At the r2SCAN level, Sc5Zn6N9 in P-3m1 shows an E_f of -1.10 eV/atom.

At the r2SCAN level, Sm2LiSbO6 in P2_1/c shows an E_f of -2.86 eV/atom.

At the r2SCAN level, SnAlPtPdNiHf3Sb in Cm shows an E_f of -0.84 eV/atom.

According to r2SCAN+rVV10, BeSr3O4 in Pbcm has an E_f of -2.99 eV/atom.

According to r2SCAN+rVV10, Al5BeIr8Cs2Ge2 in I4/mmm has an E_f of -0.69 eV/atom.

According to r2SCAN, ZnCdMgAs2 in P4_2/nmc has an E_f of -0.38 eV/atom.

At the r2SCAN level, GaCa3O in Imma shows an E_f of -1.51 eV/atom.

At the r2SCAN+rVV10 level, SrTi(BO3)2 in R-3 shows an E_f of -3.09 eV/atom.

According to r2SCAN+D4, Mo3AlSi2ON8H3 in P3m1 has an E_f of -1.09 eV/atom.

At the r2SCAN+U level, Mg3VO4 in Cmmm shows an E_f of -2.81 eV/atom.

At the r2SCAN level, Ta5Mg4C8 in Immm shows an E_f of -0.26 eV/atom.

At the r2SCAN level, KB5C in P4mm shows an E_f of -0.20 eV/atom.